A (11-20)-oriented surface of ordered Ga0.5Al0.5Sb (space group No. 160) (film 8.6 angstroms in thickness) was studied in DFT-LDA, where its CBM depth below vacuum equals 4.31 eV. Within DFT (PBEsol), the (11-20) surface of Al2NP (space group P3m1) (3.5 Å film) is found to have a mean NN distance of 1.911 Å, a film thickness (nucleus to nucleus) of 2.772 Å and a shortest interatomic distance of 1.779 Å. A (010)-oriented surface of PtNiGe2 (platinum nickel germanide) (space group No. 11) (film 3.6 angstroms in thickness) was studied in DFT (PBE) (remark: doubtful: it includes the strain energy of another functional's geometry), where its surface energy equals 0.87 J m⁻². Within DFT (PBE), a neutral v(N) center (next to 4 Sc and 2 Y) in YSc4N5 (yttrium scandium nitride) (space group No. 12) (30-atom host supercell) is found to have an average outward displacement of the defect's nearest neighbors of 0.082 Å and a maximum displacement of a host atom from its unrelaxed position of 0.119 Å. An isolated sheet of Ge1 Se6 Sn2 (space group No. 148) (2 monolayers) was studied in PBE+D3(BJ), where its CBM depth below vacuum equals 5.44 eV. Within DFT (PBEsol), a (001)-oriented surface of Cs1 O4 Se1 (space group No. 141) (film 3.6 angstroms in thickness) is found to have an average DOS within approximately ±0.2 eV of the Fermi level of 1.548 states/eV per atom. Within r2SCAN+D3(BJ), N substituting for S in 1T-HfS2 (space group P-3m1) (1 in 18) (remark: doubtful) is found to have a substitution energy E_sub of 1.86 eV. A (100)-oriented surface of C38-type manganese aluminum germanide (film 5.8 angstroms in thickness) was studied in DFT (PBEsol), where its surface energy equals 1.71 J m⁻².